crystal	system	functional	remark	result
amorphous In-Ga-Zn-O (In:Ga:Zn = 5:1:6)	O atom (neighbours Zn at 1.94 Å (which has 4 O), In at 2.05 Å (3 O), In at 2.11 Å (5 O); 3.86 Å from the defect) at an O vacancy (charge +1; the missing O was bonded to 1 In and 3 Zn; nearest metals In at 2.0 Å, Zn at 2.4 Å, Zn at 2.5 Å, Zn at 2.7 Å and Zn at 3.7 Å)	r2SCAN meta-GGA	not checked against measurements; a learned potential made the glass; this form is never the stable one in HSE06	isotropic ¹⁷O hyperfine coupling -27.4 MHz; principal ¹⁷O hyperfine value (smallest in size) -17.6 MHz; principal ¹⁷O hyperfine value (middle in size) -18.2 MHz; principal ¹⁷O hyperfine value (largest in size) -46.3 MHz
bare W(110) surface	reaction aniline → NHPh* + H* (dissociative adsorption), lateral cell area of 1.13 nm²	r2SCAN+rVV10	-	Bader charge of the reacting N atom at the transition state -1.19 e; Bader charge of the reacting H atom at the transition state 0.02 e